Task: estimate the TASK result for interstitial H near the interface of amorphous Al2O3 on β-Ga2O3(-201) (depth of 5.3 Å in amorphous Al$_{2}$O$_{3}$ from interface 1, 1 O neighbor(s) in charge state +1, 2 Al neighbor(s) in charge state -1) (remark: one site in one model; one charge is only metastable; the same calculation in HSE06 missed its lab check).
Answer: E(+1/0) − E$_{V}$(β-Ga$_{2}$O$_{3}$) 6.23 eV